Computed values

Formula & Symmetry & Case & Method & Result \\
\hline
Sc-Zr-In compound Sc$_{2}$ZrIn & - & (100) film, about 13 Å thick ({110} on the underlying tetragonal axes), with Li for the outermost Sc & HISS & work function φ 3.31 eV \\
rhombohedral Ca-Ir-Rh compound Ca$_{2}$IrRh$_{3}$ & R-3m, no. 166 & - & mBEEF & near-Fermi-level density of states (DOS, window half-width ≈ 0.4 eV) 0.960 states/eV per atom \\